HSE06 gives Ba(O2)2 [C2/c] a calculated band gap E$_{g}$ of 0.16 eV.
r²SCAN+rVV10 gives BaAg$_{2}$BiSb [P4/nmm] an elastic shear modulus of 22 GPa and an E of 58 GPa.
the RPA on formation and cohesion (on r²SCAN's orbitals) predicts that Hf2Ta2C3 [C2/m] has a formation energy in the random phase approximation of -0.87 eV atom⁻¹ and a RPA atomization energy per atom of 8.03 eV atom⁻¹.
r²SCAN+rVV10 predicts that the (312) surface of Th$_{2}$Ag [I4/mcm] has a specific surface energy of 1.43 J m-2.
r2SCAN gives Fe$_{3}$Co$_{3}$Si$_{2}$ [Pmmm] a ρ of 7.62 g/cm3, an E$_{hull}$ (compound itself excluded from the hull) of 65 meV/atom, a cohesive energy of 5.01 eV atom⁻¹ and a DOS at E$_{F}$ of 0.26 per eV per atom.
r2SCAN gives the (211) surface of chrysoberyl (BeAl$_{2}$O$_{4}$) (remark: may be polar) a specific surface energy of 2.29 J m-2.
r²SCAN+rVV10 predicts that In$_{2}$GeSe [I-42d] has a cell volume per atom of 29.2 Å³ per atom.
r2SCAN predicts that the (105) face of tetragonal PrPd2As2 [I4/mmm, #139] has a work function Φ of 3.58 eV.